First-principles data

Within r2SCAN, Sr4Sb4Bi3P (space group I4mm) is found to have a calculated density of 5.965 g/cm^3, an average nearest-neighbor distance of 2.905 Å, a lattice parameter along the a axis of 6.634 Å, a cell parameter along the c axis of 18.92 Å, a ⟨dNN⟩ for P of 2.448 Å and a ⟨dNN⟩ for Bi of 2.855 Å.
Within PBEsol, La2Pt3AuSnSi3 (space group P1) is found to have a formation energy of -0.91 eV atom⁻¹.
wurtzite ZnS (space group P6_3mc) was studied in PET-OMAD-S (machine-learned potential), where its formation energy equals -0.83 eV atom⁻¹. Measurements on ZnS (phase not stated) find a formation enthalpy of -205.98 kJ/mol (298.15 K).
TiSi(010) (space group Cmmm) (10.3 Å film) was studied in PET-OMat-S (machine-learned potential), where its surface energy γ equals 1.03 J/m2.
Within PBE, ordered Ta0.5Nb0.5C(010) (space group C2/m) (14.2 Å film) is found to have an average nearest-neighbor distance of 2.186 Å, a film thickness t from the outermost nuclear positions of 12.69 Å and a shortest interatomic distance d_min of 2.085 Å.
ZnCdO2 (space group P4/mmm) was studied in PBEsol, where its volume per atom equals 11.6 Å^3/atom.
Within PBEsol, LiAsSe2(110) (space group C2/m) (16.2 Å film) is found to have a film thickness t from the outermost nuclear positions of 13.91 Å.
Within r2SCAN, Ge substituting for As in Ag3AsS4 (space group P-43m) (1 in 4) is found to have a ΔE_sub of -0.96 eV.
Within rev-vdW-DF2, a two-dimensional crystal of SnCdSSe (space group R3m) (2 layers) (remark: doubtful) is found to have a valence band maximum below the vacuum level of 5.22 eV.
AgAu (space group P4/mmm) was studied in WC, where its near-Fermi-level density of states (DOS, window half-width ≈ 0.4 eV) equals 0.258 states/eV per atom, its Voigt–Reuss–Hill shear modulus equals 38.97 GPa, its VRH-averaged elastic modulus E equals 108.0 GPa and its mixing energy relative to Au and Ag in the Fm-3m structure equals -57.43 meV/atom.
ordered W0.5Mo0.5O2 (space group Cm) was studied in PBE+D3(BJ), where its formation energy equals -1.90 eV atom⁻¹.
Within PBE, a two-dimensional crystal of ZrSnSe4 (remark: doubtful: it includes the strain energy of another functional's geometry) is found to have a formation energy of -0.78 eV atom⁻¹.
Within PET-OMat-S (machine-learned potential), CrNiTe2(11-20) (space group P-3m1) (6.0 Å film) is found to have a surface energy γ of 0.50 J/m2.
Within r2SCAN, Ti2IrNiGe2(100) (space group Pmn2_1) (3.9 Å film) is found to have an electron work function of 4.55 eV.
A neutral O vacancy (site 5 of 5) in TaNbO5 (space group Pm) (28-atom cell, from the pure elements) was studied in SevenNet-0 (machine-learned potential), where its E_form equals 4.74 eV.
Within PBEsol, the neutral V_O defect (next to 1 Ti) in ordered BaZr0.5Ti0.5O3 (space group P4mm) (30-atom cell, from the pure elements) is found to have an E_form of 5.60 eV.